We ran r2SCAN+rVV10 on ordered Na0.5Li0.5InTe2 [No. 82] and found that its effective mass of holes in the a–b plane is 0.96 m₀ and its hole mass parallel to the c-axis is 0.67 m₀.
When Ca2HfTiO6 [P21/c] is calculated with DFT-r2SCAN, the mh at 4° to the (001) plane normal is 1.2 m₀, the effective hole mass parallel to b is 2.9 m₀ and the effective mass of holes at 4° to the a-axis is 3.1 m₀.
When Rb4IBr3 [Cmmm] is calculated with r2SCAN+rVV10, the hole mass parallel to the c-axis is 1.1 m₀ and the m*h,a is 21 m₀.
We ran DFT-r2SCAN on Li3Tm3ZrSe8 [R-3m] and found that its effective mass of holes in the a–b plane is 1.4 m₀ and its hole mass parallel to the c-axis is 0.46 m₀.
When CsCeIn2I6 [No. 146] is calculated with r2SCAN+U, the effective mass of holes in the a–b plane is 0.69 m₀ and the hole mass parallel to the c-axis is 0.85 m₀.
We ran r2SCAN+rVV10 on Rb2Au2ZrTe4 [No. 21] and found that its effective hole mass parallel to b is 0.41 m₀, its m*h,a is 1.1 m₀ and its hole mass parallel to the c-axis is 2.7 m₀.
When Rb2TeO3 [No. 147] is calculated with DFT-r2SCAN, the effective mass of holes in the a–b plane is 6.5 m₀ and the hole mass parallel to the c-axis is 2.0 m₀.
We ran r2SCAN+rVV10 on C12H4Br4O2 [P21/c] and found that its m*h,a is 1.7 m₀, its effective hole mass parallel to b is 2.3 m₀ and its hole effective mass perpendicular to the ab plane is 14 m₀.
When Ca3SiO [Imma] is calculated with DFT-r2SCAN, the effective hole mass parallel to b is 0.14 m₀, the hole mass parallel to the c-axis is 0.18 m₀ and the m*h,a is 0.18 m₀.
When KLiRuBr6 [No. 149] is calculated with r2SCAN+rVV10, the effective mass of holes in the a–b plane is 4.5 m₀ and the hole mass parallel to the c-axis is 5.2 m₀.
We ran r2SCAN+U on Co2OF3 [No. 74] and found that its m*h,a is 3.1 m₀, its hole mass parallel to the c-axis is 9.2 m₀ and its effective hole mass parallel to b is 14 m₀.
When CsCaMnCl6 [No. 5] is calculated with r2SCAN+U+rVV10, the hole mass 6° off [10−1] is 12 m₀, the effective hole mass parallel to b is 24 m₀ and the hole mass 12° off [101] is 32 m₀.
When 2H-CrSe2 is calculated with r2SCAN+rVV10, the effective mass of holes in the a–b plane is 1.7 m₀ and the hole mass parallel to the c-axis is 0.63 m₀.
We ran r2SCAN+rVV10 on KTl5Cl6 [No. 12] and found that its mh* along [10−1] is 0.57 m₀, its mh* along [101] is 0.79 m₀ and its effective hole mass parallel to b is 1.4 m₀.
When SrNiF4 [Cmcm] is calculated with r2SCAN+U, the hole mass parallel to the c-axis is 31 m₀.
When C11H14N2O4S [No. 4] is calculated with r2SCAN+rVV10, the effective mass of holes at 3° to the a-axis is 2.5 m₀, the effective hole mass parallel to b is 11 m₀ and the mh at 3° to the (001) plane normal is 25 m₀.